Calculated properties

- InCoTiSe3 [P21/m], neutral In vacancy, 36-atom cell: DFT-PBEsol mean outward displacement of first-shell atoms from the defect site -0.036 Å, greatest distance moved by any host atom 0.157 Å